Sr₆AsP₂At₃ [C2/m, monoclinic] by r²SCAN -> direction-averaged hole mass m_h (harmonic mean) 0.694 m_e, Hill shear modulus 18.68 GPa, VRH-averaged elastic modulus E 46.34 GPa, ΔH_mix relative to Sr₂PAt (R3̄m) and Sr₂AsAt (R3̄m) 0.453 meV atom⁻¹, ν (Hill average) 0.240, longitudinal sound velocity v_l (polycrystalline) 3.341 km s⁻¹
Al₄In₃MgSr₂ [P4̄m2, tetragonal], Ga atom occupying an Al lattice site (site 1 of 3), 1 out of 16 by r²SCAN -> length of lattice vector a 4.605 Å, lattice constant c 11.83 Å, ⟨d_NN⟩ (dopant site, 4-fold coordination) 2.795 Å, atomic volume change ΔΩ/Ω_0 0.101 %
CoRu₂ (112̄0) [P6̄m2, hexagonal], 6.6 Å slab by PET-OMat-S (machine-learned potential) -> E_surf 2.87 J/m2
ordered CdS₀.₇₅Te₀.₂₅ (010) [Cm, monoclinic], 4.2 Å slab by vdW-DF3-opt1 (remark: doubtful: it includes the strain energy of another functional's geometry) -> E_surf 0.35 J/m2
Ti₂WHfO₈ (100) [Cmmm, orthorhombic], 9.9 Å slab by r2SCAN+D3(BJ)-ATM (remark: doubtful: the cells may differ in a second way, such as a distortion that only some of them made, so their differences needn't come from the stated change) -> density of electronic states g(E) within roughly 0.2 eV on either side of the Fermi level 0.367 states/eV per atom
AlIn₆P₃As₄ [Cm, monoclinic] by LDA -> density of electronic states g(E) within roughly 0.4 eV on either side of the Fermi level 0.463 states/eV per atom
CdPb₂SSe₂ [I4mm, tetragonal], neutral interstitial Pb, 30-atom supercell, referenced to the pure elements by r²SCAN -> formation energy 3.11 eV
InSb₂S₄F [C2/m, monoclinic] by r2SCAN+D3(BJ) -> cell volume per atom 22.7 Å3/atom
tetragonal scheelite VBiO₄, Ti atom occupying a vanadium lattice site, 1 out of 4 by mBEEF -> calculated largest gap near E_F 2.151 eV, calculated E_gap (HOMO-LUMO) 0.000 eV
Cs2ZnSnTe3Se [Cm] by RS-DDH -> calculated E_g 2.16 eV
Zn₈Ni₄La [C2/m, monoclinic], Mg atom occupying a Zn lattice site (10-fold site), 1 out of 16 by PBEsol -> density of electronic states g(E) within roughly 0.4 eV on either side of the Fermi level 0.563 states/eV per atom
In3SnBi [P-1] by vdW-DF2 -> density of electronic states g(E) within roughly 0.4 eV on either side of the Fermi level 0.442 states/eV per atom